Q: What does r²SCAN molecular dynamics give for one impact of a neutral 15 eV Ar atom on rearranged NH2/NH-functionalized a-Si3N4 surface (normal incidence, impact parameters 1.12 Å to N (4.2 Å deep) and 0.41 Å to Si (5.2 Å deep), slab at 0 K, depth measured from the topmost host atom, positive inward) (remark: the total energy wasn't well conserved; one trajectory, not a mean; a learned potential made the glass)?
A: The total kinetic energy of the slab atoms after 1.3 fs is 0.00 eV, the total kinetic energy of the slab atoms after 8.8 fs is 0.00 eV, the total kinetic energy of the slab atoms after 16.3 fs is 0.01 eV, the total kinetic energy of the slab atoms after 23.8 fs is 0.05 eV, the total kinetic energy of the slab atoms after 31.3 fs is 0.08 eV and the total kinetic energy of the slab atoms after 38.8 fs is 0.14 eV.

Task: estimate the r²SCAN molecular dynamics result for one impact of a neutral 25 eV Cl atom on bare (100) face of Si with tilted dimers in p(2×2) periodicity (launched straight down at a 0 K slab, toward a spot 0.1 Å from the highest Si atom, on a line 0.10 Å from a top Si and 1.82 Å from another Si 1.4 Å below the top, depths counted down from the highest host atom, negative values lying above it) (remark: one trajectory, not a mean).
Answer: total kinetic energy of the slab atoms after 0.8 fs 0.00 eV, total kinetic energy of the slab atoms after 6.1 fs 0.00 eV, total kinetic energy of the slab atoms after 11.3 fs 0.02 eV, total kinetic energy of the slab atoms after 16.4 fs 0.05 eV, total kinetic energy of the slab atoms after 22.2 fs 7.28 eV and total kinetic energy of the slab atoms after 23.3 fs 13.09 eV

Task: estimate the r²SCAN molecular dynamics result for one impact of a neutral 5 eV H atom on clean (110)-oriented molybdenum surface (launched straight down at a 0 K slab, toward a spot 0.1 Å from the highest Mo atom, on a line 0.10 Å from a top Mo and 1.47 Å from another Mo 2.1 Å below the top, depths counted down from the highest host atom, negative values lying above it) (remark: one trajectory, not a mean; leaves out the loss to the electrons, which may be larger).
Answer: total kinetic energy of the slab atoms after 0.3 fs 0.00 eV, total kinetic energy of the slab atoms after 2.1 fs 0.00 eV, total kinetic energy of the slab atoms after 3.8 fs 0.00 eV, total kinetic energy of the slab atoms after 5.9 fs 0.06 eV, total kinetic energy of the slab atoms after 6.8 fs 0.18 eV and total kinetic energy of the slab atoms after 8.7 fs 0.23 eV

Q: What does r²SCAN molecular dynamics give for one impact of a neutral 5 eV O atom on pristine monoclinic HfO2(-111) (incident along the normal, aimed at a point 0.1 Å from the highest Hf atom, on a line that passes 1.69 Å from O at the top and 0.10 Å from Hf 0.9 Å below the top, slab at 0 K, depths below the host's highest atom, negative above it) (remark: the total energy wasn't well conserved; one trajectory, not a mean)?
A: The total kinetic energy of the slab atoms after 1.2 fs is 0.00 eV, the total kinetic energy of the slab atoms after 9.2 fs is 0.00 eV, the total kinetic energy of the slab atoms after 17.1 fs is 0.01 eV, the total kinetic energy of the slab atoms after 24.7 fs is 0.03 eV, the total kinetic energy of the slab atoms after 34.5 fs is 0.64 eV and the total kinetic energy of the slab atoms after 45.4 fs is 2.06 eV.